At the r²SCAN+rVV10 level, C₂₆H₁₀F₂N₄S₂ in P1̄, #2 shows an effective mass of electrons of 1.80 m_0. At the r²SCAN+rVV10 level, C₆H₈Ag₅N₃O₁₁S₂ in C2/m, #12 shows an effective mass of electrons of 8.10 m_0.